formula; system; functional; remark; ⁶⁷Zn NQCC (C_Q) [MHz]
amorphous InGaZnO4 of low density (4.75 g/cm³); Zn atom (bonded to 4 O at 1.89 to 2.19 Å), defect-free, quenched sample 3; HSE06 on r2SCAN geometries; "such values missed their lab check; a learned potential made the glass"; 38.7